First-principles data

r²SCAN gives MgMo5S8 (F-43m) (remark: doubtful: the gap is so narrow that the bands may be inverted) a direction-averaged hole mass mh (harmonic mean) of 1.756 m_e.
r²SCAN predicts that Ag2KPCl6 (R3) (+2% biaxial strain parallel to (0001)) (remark: doubtful) has a direction-averaged hole mass mh (harmonic mean) of 2.547 m_e.
r²SCAN gives Al4Ga2AsSb5 (P3m1) a direction-averaged hole mass mh (harmonic mean) of 0.150 m_e, an isotropic shear modulus μ (Hill approximation) of 34.68 GPa, a VRH-averaged elastic modulus E of 86.71 GPa, a single-crystal elastic constant C11 of 109.7 GPa and a single-crystal elastic constant C12 of 34.39 GPa.
As measured, unstrained TiO2 (anatase, I41/amd) has a hole mass of 0.8 m_e (298 K). HSE06 predicts that anatase titanium dioxide (I41/amd) (under +2.25% shear between [001] and [110]) (remark: doubtful) has a direction-averaged hole mass mh (harmonic mean) of 1.416 m_e.
r²SCAN predicts that Cd2Mg3S3Se2 (Imm2) (-0.8% biaxial strain in the (010) plane) has a direction-averaged hole mass mh (harmonic mean) of 0.553 m_e, an energy difference ΔE with respect to the unstrained lattice of 0.956 meV/atom and an avg. in-plane stress (+ = tension) of -0.696 GPa.
TASK gives NbGaBa2O6 (Fm-3m) (remark: doubtful) a direction-averaged hole mass mh (harmonic mean) of 1.365 m_e.
r2SCAN-L gives BiAg2LiCl6 (R3) (remark: doubtful) a direction-averaged hole mass mh (harmonic mean) of 2.499 m_e.
PBEsol+D3 predicts that RbIBr2 (rubidium dibromoiodide) (R-3m) has a direction-averaged hole mass mh (harmonic mean) of 1.615 m_e.
v2-sregTM gives HfCdSi2O7 (C2) a direction-averaged hole mass mh (harmonic mean) of 2.212 m_e and a median optical transition energy of 10.58 eV.
GAM predicts that WMoTl2PbO8 (R3m) has a direction-averaged hole mass mh (harmonic mean) of 1.416 m_e.
r²SCAN predicts that MnCaF6 (C2/m) has a direction-averaged hole mass mh (harmonic mean) of 5.697 m_e, a maximum spin magnetic moment on a single atom of 2.766 μ_B and an E − E(R-3) of 5.55 meV/atom.
HSE06 gives Mg4SSe3 (Pmm2) (remark: doubtful) a direction-averaged hole mass mh (harmonic mean) of 0.869 m_e.
HSE06+D3 gives C28H12F4N4O2S2 (P-1) (at p = 4 GPa) (remark: doubtful) a direction-averaged hole mass mh (harmonic mean) of 1.045 m_e.
LDA predicts that SrBi2S4 (Cmcm) (remark: doubtful) has a direction-averaged hole mass mh (harmonic mean) of 0.320 m_e.
r2SCAN+D3(BJ) predicts that C4H10N2S4 (P21/c) (under +4.5% shear between [010] and [001]) (remark: doubtful) has a direction-averaged hole mass mh (harmonic mean) of 1.344 m_e.
TASK predicts that IrKCs2O6 (Fm-3m) (remark: doubtful) has a direction-averaged hole mass mh (harmonic mean) of 6.200 m_e.
r2SCAN+D3(BJ) gives C6H10Cl4N4Pt (P-1) (at p = 1 GPa) (remark: doubtful) a direction-averaged hole mass mh (harmonic mean) of 3.897 m_e.
PBEsol predicts that ordered Cu2MgSi0.5Ge0.5S4 (Amm2) has a direction-averaged hole mass mh (harmonic mean) of 0.514 m_e.
PBEsol gives PtAgTlF6 (P312) (remark: doubtful) a direction-averaged hole mass mh (harmonic mean) of 3.767 m_e.
PBEsol predicts that NiCO3 (R-3c) (+1% uniaxial strain along [1-100]) (remark: not the ground state; doubtful) has a direction-averaged hole mass mh (harmonic mean) of 1.896 m_e.
Experiment gives SiC (P63mc) a hole mass of 1 m_e (6H, p-type, Hall measurements). GFN1-xTB (tight binding) predicts that 6H-SiC (P63mc) (remark: doubtful: the result may have an error that comes from the set-up or the analysis) has a direction-averaged hole mass mh (harmonic mean) of 0.887 m_e.
HSE06 gives AlAgSe2O8 (C2/m) (at p = 6 GPa) (remark: doubtful) a direction-averaged hole mass mh (harmonic mean) of 1.995 m_e.
PBEsol gives MoLi3O3H3 (R3) (remark: doubtful) a direction-averaged hole mass mh (harmonic mean) of 3.083 m_e.
r²SCAN predicts that PbPdF6 (R-3m) (remark: doubtful) has a direction-averaged hole mass mh (harmonic mean) of 2.369 m_e.
revTPSS gives Ti2SnPb3O9 (Pm) (remark: doubtful) a direction-averaged hole mass mh (harmonic mean) of 0.571 m_e.
AM05 predicts that CrCs3O8 (I-42m) (remark: doubtful) has a direction-averaged hole mass mh (harmonic mean) of 8.094 m_e.
r²SCAN gives In3Sc4N7 (I4/mmm) (at p = 6 GPa) a direction-averaged hole mass mh (harmonic mean) of 0.498 m_e and a median optical transition energy of 5.707 eV.
PBEsol predicts that 2H-CuYO2 (-2.4% biaxial strain parallel to (10-10)) (remark: doubtful) has a direction-averaged hole mass mh (harmonic mean) of 1.524 m_e.
vdW-DF3-opt2 gives ordered Al0.75Ga0.25O (C2) (under biaxial strain of +2% in the (001) plane, other dimensions fixed) a direction-averaged hole mass mh (harmonic mean) of 1.310 m_e.
PBEsol predicts that calcite-type manganese carbonate (-1% uniaxial strain parallel to [0001]) (remark: doubtful) has a direction-averaged hole mass mh (harmonic mean) of 3.102 m_e.
r²SCAN predicts that ordered Hg0.375Zn0.625S0.875Se0.125 (P3m1) has a direction-averaged hole mass mh (harmonic mean) of 0.437 m_e.
PBEsol predicts that MoAl2O6 (P-31m) has a direction-averaged hole mass mh (harmonic mean) of 0.774 m_e, an isotropic shear modulus μ (Hill approximation) of 167.0 GPa, a VRH-averaged elastic modulus E of 409.5 GPa, a single-crystal elastic constant C11 of 448.1 GPa and a single-crystal elastic constant C12 of 142.8 GPa.